DFT results

formula & system & method & remark & Hf 4f core-level shift relative to the same atom in the defect-free structure [eV] & initial-state component of the Hf 4f CLS vs. the same atom in the defect-free cell [eV] & Hf 4f ΔBE, final-state part (with defect minus without, same atom) [eV] \\
\hline
HfO2 on Si(001) with an interfacial SiO2 layer & Hf atom (bonded to 6 O at 1.92 to 2.24 Å; 2.4 Å from the defect's centre; 2.3 Å into the amorphous HfO2 from the SiO2/HfO2 interface nearest the channel's upper face) at an O vacancy (charge +2; 1.1 Å into the amorphous HfO2 from the SiO2/HfO2 interface nearest the channel's upper face) in a stack & PBEsol ΔSCF on HSE06 geometries & atoms' shifts narrowly missed their lab check; one small model of the interface; includes a wider rearrangement of the stack; without the defect, a final state kept from drawing electrons into an empty level; a final state kept from drawing electrons into an empty level; the frozen core made Hf's shifts 21% too large in test molecules & 0.40 & 0.38 & 0.02 \\